DFT results

r²SCAN ΔSCF on HSE06 geometries predicts that the mean line of the regular As atoms inside the In0.5Al0.5As in a stack of pseudomorphic In0.5Al0.5As on In0.5Ga0.5As(001) (remark: one small model of the interface; the alloy is an ordered stand-in; includes this model's interface dipole) has a difference of the As 3d binding energy from that of gaseous AsH3 (the solid's counted from the valence band maximum of In0.5Ga0.5As, and the gas's from the vacuum level) of -8.43 eV.